Calculated properties

CdSbSe2I (space group C2/m) / r²SCAN+rVV10 / maximum eigenvalue of the hole effective-mass tensor: 1.691 m₀ / vertical energy spacing from the valence band edge to the next band below: 0.14 eV / limited electron density-of-states effective mass: 0.78 m₀
Zn2P2S6 (zinc phosphorus trisulfide) (space group C2/m) / r²SCAN+rVV10 / maximum eigenvalue of the hole effective-mass tensor: 5.71 m₀ / vertical energy spacing from the valence band edge to the next band below: 0.74 eV / minimum energy separation to the next conduction band for states near the CBM: 1.14 eV / minimum VB1–VB2 splitting over states near the VBM: 0.40 eV / abs(Ec↑ − Ec↓): 0.00 eV / energy separation between the VBM and the opposite-spin valence band edge: 0.00 eV
NaZn3BO5 (space group P1) / r2SCAN / maximum eigenvalue of the hole effective-mass tensor: 9.16 m₀ / vertical energy spacing from the valence band edge to the next band below: 0.20 eV / minimum energy separation to the next conduction band for states near the CBM: 4.19 eV / minimum VB1–VB2 splitting over states near the VBM: 0.02 eV
Zn2AlSbSe2 (space group Imm2) / a calculation of effective masses (r²SCAN on HSE06's structure, without spin-orbit coupling) (remark: or more) / maximum eigenvalue of the hole effective-mass tensor: 50 m₀
Li2SrSiS4 (space group I-42m) / r2SCAN / maximum eigenvalue of the hole effective-mass tensor: 1.20 m₀ / vertical energy spacing from the valence band edge to the next band below: 0.41 eV / minimum energy separation to the next conduction band for states near the CBM: 1.41 eV / minimum VB1–VB2 splitting over states near the VBM: 0.35 eV
Mg2SbI (space group R-3m) / r²SCAN+rVV10 / maximum eigenvalue of the hole effective-mass tensor: 14.93 m₀ / vertical energy spacing from the valence band edge to the next band below: 0.00 eV / minimum energy separation to the next conduction band for states near the CBM: 2.08 eV / minimum VB1–VB2 splitting over states near the VBM: 0.00 eV / limited electron density-of-states effective mass: 0.51 m₀
TlGe2IBr4 (space group I4/mcm) / r²SCAN+rVV10 / maximum eigenvalue of the hole effective-mass tensor: 2.57 m₀ / vertical energy spacing from the valence band edge to the next band below: 0.37 eV / minimum energy separation to the next conduction band for states near the CBM: 0.92 eV / minimum VB1–VB2 splitting over states near the VBM: 0.12 eV
AcMgSnH (space group P3m1) / r²SCAN+rVV10 / maximum eigenvalue of the hole effective-mass tensor: 1.09 m₀ / vertical energy spacing from the valence band edge to the next band below: 0.91 eV / minimum energy separation to the next conduction band for states near the CBM: 1.56 eV / minimum VB1–VB2 splitting over states near the VBM: 0.77 eV / larger of the average electron and hole effective masses: 0.91 m₀ / contrast between the preferred directions of electrons and holes: 3.4
CaSnSb2Br4 (space group P21/m) / r²SCAN+rVV10 / maximum eigenvalue of the hole effective-mass tensor: 26.75 m₀ / vertical energy spacing from the valence band edge to the next band below: 0.31 eV / minimum energy separation to the next conduction band for states near the CBM: 0.16 eV / minimum VB1–VB2 splitting over states near the VBM: 0.29 eV / mean in-plane effective mass of electrons me*: 0.28 m₀
Rb2TiO3 (rubidium metatitanate) (space group Cmcm) / r2SCAN / maximum eigenvalue of the hole effective-mass tensor: 30.31 m₀ / vertical energy spacing from the valence band edge to the next band below: 0.21 eV / minimum energy separation to the next conduction band for states near the CBM: 0.10 eV / minimum VB1–VB2 splitting over states near the VBM: 0.00 eV
Bi3SI3 (space group P21/m) / r²SCAN+rVV10 / maximum eigenvalue of the hole effective-mass tensor: 49.94 m₀ / vertical energy spacing from the valence band edge to the next band below: 0.36 eV / minimum energy separation to the next conduction band for states near the CBM: 0.49 eV / minimum VB1–VB2 splitting over states near the VBM: 0.22 eV / mean in-plane effective mass of holes mh*: 0.96 m₀
InSCl (space group R3m) / r2SCAN (remark: or more) / maximum eigenvalue of the hole effective-mass tensor: 50 m₀
Ba2Cd2As3 (space group C2/m) / r²SCAN+rVV10 / maximum eigenvalue of the hole effective-mass tensor: 6.40 m₀ / vertical energy spacing from the valence band edge to the next band below: 0.58 eV / minimum energy separation to the next conduction band for states near the CBM: 0.42 eV / minimum VB1–VB2 splitting over states near the VBM: 0.39 eV / larger of the average electron and hole effective masses: 0.42 m₀ / contrast between the preferred directions of electrons and holes: 4.2
Si7AsH7 (space group Pm) / r²SCAN+rVV10 / maximum eigenvalue of the hole effective-mass tensor: 12.33 m₀ / vertical energy spacing from the valence band edge to the next band below: 0.03 eV / minimum energy separation to the next conduction band for states near the CBM: 0.15 eV / minimum VB1–VB2 splitting over states near the VBM: 0.02 eV / abs(Ec↑ − Ec↓): 0.00 eV / energy separation between the VBM and the opposite-spin valence band edge: 0.00 eV
ThHfTe4I4 (space group C2) / r²SCAN+rVV10 / maximum eigenvalue of the hole effective-mass tensor: 21.38 m₀ / vertical energy spacing from the valence band edge to the next band below: 0.36 eV / minimum energy separation to the next conduction band for states near the CBM: 0.46 eV / minimum VB1–VB2 splitting over states near the VBM: 0.25 eV / larger of the average electron and hole effective masses: 1.59 m₀ / contrast between the preferred directions of electrons and holes: 34.0
Cd2SbI (space group Pna21) / r²SCAN+rVV10 / maximum eigenvalue of the hole effective-mass tensor: 3.92 m₀ / vertical energy spacing from the valence band edge to the next band below: 0.16 eV / minimum energy separation to the next conduction band for states near the CBM: 0.68 eV / minimum VB1–VB2 splitting over states near the VBM: 0.00 eV / abs(Ec↑ − Ec↓): 0.00 eV / energy separation between the VBM and the opposite-spin valence band edge: 0.00 eV
SrCaSi (space group Pnma) / r²SCAN+rVV10 / maximum eigenvalue of the hole effective-mass tensor: 4.66 m₀ / vertical energy spacing from the valence band edge to the next band below: 0.16 eV / minimum energy separation to the next conduction band for states near the CBM: 0.69 eV / minimum VB1–VB2 splitting over states near the VBM: 0.00 eV / larger of the average electron and hole effective masses: 0.75 m₀ / contrast between the preferred directions of electrons and holes: 13.6
MgZn2TeO6 (space group R3) / r2SCAN / maximum eigenvalue of the hole effective-mass tensor: 5.96 m₀ / vertical energy spacing from the valence band edge to the next band below: 0.03 eV / minimum energy separation to the next conduction band for states near the CBM: 3.73 eV / minimum VB1–VB2 splitting over states near the VBM: 0.00 eV / abs(Ec↑ − Ec↓): 0.00 eV / energy separation between the VBM and the opposite-spin valence band edge: 0.00 eV
TlFeSe2 (space group C2/m) / r2SCAN / maximum eigenvalue of the hole effective-mass tensor: 3.96 m₀ / vertical energy spacing from the valence band edge to the next band below: 0.33 eV / minimum energy separation to the next conduction band for states near the CBM: 0.00 eV / minimum VB1–VB2 splitting over states near the VBM: 0.12 eV
Li2ZrN2 (lithium zirconium nitride) (space group P-3m1) / r2SCAN / maximum eigenvalue of the hole effective-mass tensor: 3.07 m₀ / vertical energy spacing from the valence band edge to the next band below: 0.00 eV / minimum energy separation to the next conduction band for states near the CBM: 2.60 eV / minimum VB1–VB2 splitting over states near the VBM: 0.00 eV
K3Au3P2 (space group R-3m) / r2SCAN / maximum eigenvalue of the hole effective-mass tensor: 0.95 m₀ / density of states effective mass of holes mdh: 2.23 m₀ / vertical energy spacing from the valence band edge to the next band below: 0.65 eV / minimum VB1–VB2 splitting over states near the VBM: 0.24 eV
AuI (gold(I) iodide) (space group I41/amd) / r²SCAN+D4 / maximum eigenvalue of the hole effective-mass tensor: 0.83 m₀ / density of states effective mass of holes mdh: 1.29 m₀ / vertical energy spacing from the valence band edge to the next band below: 0.00 eV / minimum VB1–VB2 splitting over states near the VBM: 0.00 eV
Sr2CdWO6 (space group P21/c) / r2SCAN / maximum eigenvalue of the hole effective-mass tensor: 3.47 m₀ / vertical energy spacing from the valence band edge to the next band below: 0.04 eV / minimum energy separation to the next conduction band for states near the CBM: 0.04 eV / minimum VB1–VB2 splitting over states near the VBM: 0.00 eV / abs(Ec↑ − Ec↓): 0.00 eV / energy separation between the VBM and the opposite-spin valence band edge: 0.00 eV
ZnP4 (zinc tetraphosphide) (space group P41212) / r2SCAN / maximum eigenvalue of the hole effective-mass tensor: 1.03 m₀ / vertical energy spacing from the valence band edge to the next band below: 0.24 eV / minimum energy separation to the next conduction band for states near the CBM: 0.00 eV / minimum VB1–VB2 splitting over states near the VBM: 0.00 eV / abs(Ec↑ − Ec↓): 0.00 eV / energy separation between the VBM and the opposite-spin valence band edge: 0.00 eV
SrNb2O4 (space group Pbcm) / r2SCAN / maximum eigenvalue of the hole effective-mass tensor: 0.82 m₀ / vertical energy spacing from the valence band edge to the next band below: 0.55 eV / minimum energy separation to the next conduction band for states near the CBM: 0.27 eV / minimum VB1–VB2 splitting over states near the VBM: 0.35 eV / abs(Ec↑ − Ec↓): 0.00 eV / energy separation between the VBM and the opposite-spin valence band edge: 0.00 eV
Sr5Mg6Hg4P10 (space group C2/m) / r2SCAN / maximum eigenvalue of the hole effective-mass tensor: 1.67 m₀ / vertical energy spacing from the valence band edge to the next band below: 0.21 eV / minimum energy separation to the next conduction band for states near the CBM: 0.37 eV / minimum VB1–VB2 splitting over states near the VBM: 0.13 eV / abs(Ec↑ − Ec↓): 0.00 eV / energy separation between the VBM and the opposite-spin valence band edge: 0.00 eV
InAsO4 (indium arsenate) (space group Cmcm) / PBE / maximum eigenvalue of the hole effective-mass tensor: 4.96 m₀ / density of states effective mass of holes mdh: 2.35 m₀ / vertical energy spacing from the valence band edge to the next band below: 0.48 eV / minimum VB1–VB2 splitting over states near the VBM: 0.23 eV
La2GeI2 (space group P-3m1) / r²SCAN+rVV10 / maximum eigenvalue of the hole effective-mass tensor: 20.15 m₀ / vertical energy spacing from the valence band edge to the next band below: 0.00 eV / minimum energy separation to the next conduction band for states near the CBM: 1.63 eV / minimum VB1–VB2 splitting over states near the VBM: 0.00 eV / mean in-plane effective mass of holes mh*: 0.86 m₀
AlGe2Se (space group P-3m1) / r2SCAN (remark: or more) / maximum eigenvalue of the hole effective-mass tensor: 50 m₀
SrCa2MgSi2 (space group Pmc21) / r²SCAN+rVV10 / maximum eigenvalue of the hole effective-mass tensor: 1.76 m₀ / vertical energy spacing from the valence band edge to the next band below: 0.23 eV / minimum energy separation to the next conduction band for states near the CBM: 0.37 eV / minimum VB1–VB2 splitting over states near the VBM: 0.13 eV / larger of the average electron and hole effective masses: 0.47 m₀ / contrast between the preferred directions of electrons and holes: 27.6
NaZnP (space group Pnma) / r2SCAN / maximum eigenvalue of the hole effective-mass tensor: 1.00 m₀ / vertical energy spacing from the valence band edge to the next band below: 0.05 eV / minimum energy separation to the next conduction band for states near the CBM: 0.00 eV / minimum VB1–VB2 splitting over states near the VBM: 0.00 eV / larger of the average electron and hole effective masses: 0.77 m₀
TlCuHfSe3 (space group Cmcm) / r2SCAN (remark: or more) / maximum eigenvalue of the hole effective-mass tensor: 50 m₀